Calculated properties

## In2O7Ti2 (C2/m)
HSE06 (on a learned potential's structures, which DFT didn't relax again where its forces were small, with any size correction from that potential's own relaxations, and in HSE06's lattice) results
migration barrier for interstitial Cu along the easiest path, by HSE06: 0.347 eV

## GeNaO5Sb (C2/c)
HSE06 (on a learned potential's structures, which DFT didn't relax again where its forces were small, with any size correction from that potential's own relaxations, and in HSE06's lattice) results
migration barrier for interstitial Cu along the easiest path, by HSE06: 0.479 eV

## pyrochlore Y2Ge2O7 (Fd-3m)
a search for hops corrected in HSE06 (with a learned potential, which alone relaxed some or all structures) results
migration barrier for interstitial Cu along the easiest path, by HSE06: 1.962 eV

## beta-Y2Si2O7 (C2/m)
a search for hops corrected in HSE06 (with a learned potential, which alone relaxed some or all structures) results
migration barrier for interstitial Cu along the easiest path, by HSE06: 0.432 eV

## Ca2N2Zn (I4/mmm), ion: Cu, by: interstitial, directions: 1
a search for hops corrected in HSE06 (with a learned potential, which alone relaxed some or all structures) results
remark: here with no correction for the supercell's size
migration barrier for interstitial Cu along the easiest path, by HSE06: 1.086 eV

## O7Sc2Ti2 (C2/m)
a search for hops corrected in HSE06 (with a learned potential, which alone relaxed some or all structures) results
migration barrier for interstitial Cu along the easiest path, by HSE06: 0.392 eV

## BeO2Zn (I-42d)
a search for hops corrected in HSE06 (with a learned potential, which alone relaxed some or all structures) results
migration barrier for interstitial Cu along the easiest path, by HSE06: 0.839 eV

## MoO3Y (Pnma)
a search for hops corrected in HSE06 (with a learned potential, which alone relaxed some or all structures) results
migration barrier for interstitial Cu along the easiest path, by HSE06: 0.391 eV

## cubic holmium digermanate
a search for hops corrected in HSE06 (with a learned potential, which alone relaxed some or all structures) results
migration barrier for interstitial Cu along the easiest path, by HSE06: 2.089 eV

## α-BiO5PbV, ion: Cu, by: interstitial, directions: 1
a search for hops corrected in HSE06 (with a learned potential, which alone relaxed some or all structures) results
migration barrier for interstitial Cu along the easiest path, by HSE06: 0.43 eV

## MgO5V2 (Cmcm)
a search for hops corrected in HSE06 (with a learned potential, which alone relaxed some or all structures) results
migration barrier for interstitial Cu along the easiest path, by HSE06: 0.616 eV

## Sr2NiMoO6 (strontium nickel molybdate) (I4/m)
a search for hops corrected in HSE06 (with a learned potential, which alone relaxed some or all structures) results
remark: here with no correction for the supercell's size
migration barrier for interstitial Cu along the easiest path, by HSE06: 0.625 eV

## cubic perovskite O3PaRb
a search for hops corrected in HSE06 (with a learned potential, which alone relaxed some or all structures) results
migration barrier for interstitial Cu along the easiest path, by HSE06: 1.495 eV

## La3O6Y (Ia-3), ion: Cu, by: interstitial, directions: 1
a search for hops corrected in HSE06 (with a learned potential, which alone relaxed some or all structures) results
migration barrier for interstitial Cu along the easiest path, by HSE06: 1.39 eV

## Ba8HfTi7O24 (I4mm)
HSE06 (on a learned potential's structures, which DFT didn't relax again where its forces were small, with any size correction from that potential's own relaxations, and in HSE06's lattice) results
remark: here with no correction for the supercell's size
migration barrier for interstitial Cu along the easiest path, by HSE06: 0.713 eV

## Cr3LiO8 (C2/m), ion: Cu, by: interstitial, directions: 1
HSE06 (on a learned potential's structures, which DFT didn't relax again where its forces were small, with any size correction from that potential's own relaxations, and in HSE06's lattice) results
migration barrier for interstitial Cu along the easiest path, by HSE06: 0.871 eV

## GaInMgO4 (R3m)
HSE06 (on a learned potential's structures, which DFT didn't relax again where its forces were small, with any size correction from that potential's own relaxations, and in HSE06's lattice) results
migration barrier for interstitial Cu along the easiest path, by HSE06: 0.15 eV

## Mg2AsN3 (Cmc21)
HSE06 (on a learned potential's structures, which DFT didn't relax again where its forces were small, with any size correction from that potential's own relaxations, and in HSE06's lattice) results
migration barrier for interstitial Cu along the easiest path, by HSE06: 0.265 eV

## GdWO4Cl (C2/m)
a search for hops corrected in HSE06 (with a learned potential, which alone relaxed some or all structures) results
migration barrier for interstitial Cu along the easiest path, by HSE06: 0.692 eV

## orthorhombic barium indium oxide, ion: Cu, by: interstitial, directions: 1
a search for hops corrected in HSE06 (with a learned potential, which alone relaxed some or all structures) results
remark: here with no correction for the supercell's size
migration barrier for interstitial Cu along the easiest path, by HSE06: 0.768 eV

## lime (calcia)
HSE06 (on a learned potential's structures, which DFT didn't relax again where its forces were small, with any size correction from that potential's own relaxations, and in HSE06's lattice) results
migration barrier for interstitial Cu along the easiest path, by HSE06: 0.13 eV

## β-aluminium titanate, ion: Cu, by: interstitial, directions: 1
a search for hops corrected in HSE06 (with a learned potential, which alone relaxed some or all structures) results
migration barrier for interstitial Cu along the easiest path, by HSE06: 1.114 eV

## sarcopside-type Ni3(PO4)2 (P21/c), ion: Cu, by: interstitial, directions: 1
a search for hops corrected in HSE06 (with a learned potential, which alone relaxed some or all structures) results
migration barrier for interstitial Cu along the easiest path, by HSE06: 2.18 eV

## CdGeO3 (cadmium metagermanate) (C2/c)
HSE06 (on a learned potential's structures, which DFT didn't relax again where its forces were small, with any size correction from that potential's own relaxations, and in HSE06's lattice) results
migration barrier for interstitial Cu along the easiest path, by HSE06: 0.718 eV

## ilmenite cadmium titanium oxide (R-3)
HSE06 (on a learned potential's structures, which DFT didn't relax again where its forces were small, with any size correction from that potential's own relaxations, and in HSE06's lattice) results
migration barrier for interstitial Cu along the easiest path, by HSE06: 1.347 eV

## ScCrO3 (scandium chromite) (R-3), ion: Cu, by: interstitial, directions: 1
a search for hops corrected in HSE06 (with a learned potential, which alone relaxed some or all structures) results
migration barrier for interstitial Cu along the easiest path, by HSE06: 1.565 eV

## BaCd2O8V2 (I4_1/acd)
a search for hops corrected in HSE06 (with a learned potential, which alone relaxed some or all structures) results
migration barrier for interstitial Cu along the easiest path, by HSE06: 0.538 eV

## scheelite strontium tungsten oxide, ion: Cu, by: interstitial, directions: 1
a search for hops corrected in HSE06 (with a learned potential, which alone relaxed some or all structures) results
migration barrier for interstitial Cu along the easiest path, by HSE06: 0.913 eV

## spinel Mn ferrite
HSE06 (on a learned potential's structures, which DFT didn't relax again where its forces were small, with any size correction from that potential's own relaxations, and in HSE06's lattice) results
migration barrier for interstitial Cu along the easiest path, by HSE06: 0.133 eV

## O7TiV2 (Pa-3)
a search for hops corrected in HSE06 (with a learned potential, which alone relaxed some or all structures) results
migration barrier for interstitial Cu along the easiest path, by HSE06: 0.335 eV

## pseudobrookite O5Sc2Ti, ion: Cu, by: interstitial, directions: 1
a search for hops corrected in HSE06 (with a learned potential, which alone relaxed some or all structures) results
migration barrier for interstitial Cu along the easiest path, by HSE06: 0.818 eV